Si-substituted Pca2₁ Hf0.75Zr0.25O2, 6.25% of cation sites, no applied stress, random alloy modelled by one Hf23Zr7Si2O64 SQS, single-domain, axis convention: 1 the longest axis, 3 parallel to P on the fluorite-referenced branch by PBEsol (remark: not checked against measurements) -> effective thin-film piezoelectric constant d33,f, clamped in plane, along c -5.42 pm/V
TaN [P-6m2], Zn diffusion by exchange with a vacancy, substitutional on the N site, paired with a N vacancy, chemical potentials limited by the elemental phases or spontaneous vacancy formation, competing compounds neglected by r²SCAN (remark: this method missed its lab check; may not be converged with the cell's size; diffusion in real samples may be far faster) -> diffusion activation energy at the equilibrium vacancy concentration under Ta-rich conditions 5.33 eV, diffusion activation energy at the equilibrium vacancy concentration under N-rich conditions 7.98 eV
chlorinated monoclinic HfO2(-111), with 9.2 Cl per nm², reaction Hf* + 4 Cl* + 4 NH3(g) → Hf vacancy + Hf(NH2)4(g) + 4 HCl(g) at a top Hf atom (originally bonded to 4 O and 3 Cl), 1.31 nm² cell by r²SCAN+rVV10 (remark: this method missed its lab check on which materials etch; includes the strain of a crowded layer; may include a rearrangement of the surface) -> energy of the overall reaction per atom removed 5.79 eV
one Nb adatom on a Si(111) surface whose top Si atoms each carry one CH3, prior to any reaction with the substrate by PBEsol (remark: the same calculation in r2SCAN+rVV10 missed its lab check; an atom lies within the surface; the program warned about an electronic state) -> atomic binding energy to the surface, referenced to the atom in vacuum (positive if bound) 4.24 eV